At the HSE06 on r2SCAN+rVV10 geometries level, a vacuum-separated HfO2 (111) slab containing 3 cation planes and constructed from the non-centrosymmetric orthorhombic structure (space group Pca2_1) (top and bottom surfaces each with 4 adsorbed H2O per 45 Å² cell, polar direction c) (remark: not checked against measurements) shows an E_rel of the parent crystal (reference: bulk monoclinic P21/c) of 72.4 meV per cation.
According to DFT (PBEsol), Mo incorporated on the Al sublattice (Mo(Al)) in alpha-aluminium oxide (net charge +3 e) has an on-site force constant of Mo along the softest direction of 36.1 eV/Å², an on-site force constant of Mo along the intermediate principal axis of 42.2 eV/Å² and an on-site force constant of Mo along the stiffest direction of 42.2 eV/Å².